Formula  System  Method  Remark  Result
N occupying the oxygen site in underdense a-InGaZnO₄ (ρ = 5.24 g cm⁻³)  site: O, original bonds: O–Ga 1.82 Å, O–Ga 1.89 Å, O–Zn 2.03 Å  DD-PBE0  a learned potential made the glass; not checked against measurements, and a related check on crystals missed; a single hole may be bound too weakly; one site in one model  (+1/0) donor level below the conduction band 2.14 eV; (0/-1) acceptor level below the conduction band 1.26 eV; (+1/0) donor level above the valence band 1.46 eV; (0/-1) acceptor level above the valence band 2.35 eV
interstitial O in amorphous In-Zn oxide (In:Zn = 1:3)  at a site where it rests at charge 0 as a peroxide ion, with O bonded to Zn at 2.07 Å, In at 2.28 Å, In at 2.41 Å, and O bonded to Zn at 2.05 Å, Zn at 2.10 Å, In at 2.22 Å  HSE06  a learned potential made the glass; not checked against measurements, and a related check on crystals missed; the RPA puts such levels lower in energy; one site in one model; includes a lasting rearrangement of the glass  (0/-2) transition level below the conduction band 0.69 eV
Sn on B's site in free-standing monolayer h-BN  -  r²SCAN+rVV10 with spin–orbit coupling  the conduction band edge is a weakly bound state; such values missed their lab check  (0/-1) acceptor level below the conduction band 3.19 eV
N on O's site in amorphous In-Ga oxide (In:Ga = 3:1)  at an O site originally bonded to Ga at 1.84 Å, Ga at 1.88 Å, In at 2.18 Å  r2SCAN  a learned potential made the glass; not checked against measurements, and a related check on crystals missed; the RPA puts such levels lower in energy; one site in one model  (+1/-1) transition level below the conduction band 0.32 eV
peroxide-type STH defect (q = +2) in a-Ga₂O₃  on atoms within a few Å of an O site at the top of the valence band, originally bonded to Ga at 1.76 Å, Ga at 1.83 Å  HISS  a learned potential made the glass; not checked against measurements, and a related check on crystals missed; one site in one model  (+2/0) transition level below the conduction band 2.64 eV; (+2/0) transition level above the valence band 1.84 eV